pristine Cu(111), reaction AlHMe2 → AlHMe* + Me* (AlHMe2 = hydridodimethylaluminium) at a full inhibitor layer of butanethiol (bound by BuSH → C4H9S* + ½ H2; 6.1 per nm²), 1.48 nm² cell, gas at 10 Pa by transition-state theory on rev-vdW-DF2//r2SCAN+rVV10 (remark: not checked against measurements; from a constrained structure, not a true saddle; the inhibitors move aside, over an unknown barrier; the top may be a constrained point on the way into the layer; with estimated vibrations) => log10 k_fwd (k_fwd in s⁻¹, adsorbed reactant) at 250 °C -7.3
amorphous HfO2 with 6.7 OH per nm², reaction O-H* + HfCl4 → O-HfCl3* + HCl at a full inhibitor layer of CF3C2H4SH (bound by CF3C2H4SH + OH* → C3H4SF3* + H2O; 3.3 per nm²), 1.19 nm² cell, gas at 10 Pa by transition-state theory on optB88-vdW//r2SCAN+rVV10 (remark: not checked against measurements; an unconfirmed saddle; one patch of a glass that a learned potential made; with estimated vibrations) => log10 k_fwd (k_fwd in s⁻¹, adsorbed reactant) at 250 °C 7.3, common logarithm of the rate coefficient for the reverse process (per second) at 250 °C 10.4, log10 γ (γ = reaction probability per collision) at 250 °C -0.1
bare TiN(100) surface, reaction [C2H3O2]* + MoF6 → F* + [C2H3O2]MoF5* at a full inhibitor layer of acetic acid (bound by AcOH → C2H3O2* + ½ H2; 5.6 per nm²), 1.78 nm² cell, gas at 10 Pa by transition-state theory on optB88-vdW//r2SCAN+rVV10 (remark: not checked against measurements; each molecule is taken to wait as the bound ion; from a constrained structure, not a true saddle; its electronic state is in doubt; the adsorbed precursor is ionized, so this holds only at about one per cell; with estimated vibrations) => log10 k_fwd (k_fwd in s⁻¹, adsorbed reactant) at 400 °C 4.7
amorphous SiO2 with 4.1 OH per 100 Å² of surface, reaction O-[C10H23Si]* + HfCl4 → O-HfCl3* + [C10H23Si]Cl at a full inhibitor layer of (dimethylamino)dimethyl(octyl)silane (bound by SiMe2(nOct)(NMe2) + H* → SiC10H23* + C2H7N; 2.8 per nm²), 1.45 nm² cell, gas at 10 Pa by transition-state theory on ωB97M-V//r2SCAN+rVV10 (remark: not checked against measurements; an unconfirmed saddle; one patch of a glass that a learned potential made; the slab has a lower form; with estimated vibrations) => log10 k_fwd (k_fwd in s⁻¹, adsorbed reactant) at 250 °C -6.5
pristine W(110), reaction [C6H5O]* + MoCl5 → Cl* + [C6H5O]MoCl4* at a full inhibitor layer of phenol (bound by phenol → C6H5O* + ½ H2; 2.7 per nm²), 1.48 nm² cell, gas at 10 Pa by transition-state theory on rev-vdW-DF2//r2SCAN+rVV10 (remark: not checked against measurements; with estimated vibrations) => log10 k_fwd (k_fwd in s⁻¹, adsorbed reactant) at 400 °C 12.6, common logarithm of the rate coefficient for the reverse process (per second) at 400 °C 1.3, log10 γ (γ = reaction probability per collision) at 400 °C 0.0
bare Ru(0001), reaction HfCl4 → HfCl3* + Cl* at a full inhibitor layer of N,N-dimethylaniline (bound by PhNMe2 → C8H10N* + ½ H2; 1.9 per nm²), 1.57 nm² cell, gas at 10 Pa by transition-state theory on optB88-vdW//r2SCAN+rVV10 (remark: not checked against measurements; from a constrained structure, not a true saddle; the inhibitors move aside, over an unknown barrier; the top may be a constrained point on the way into the layer; with estimated vibrations) => log10 k_fwd (k_fwd in s⁻¹, adsorbed reactant) at 250 °C -0.2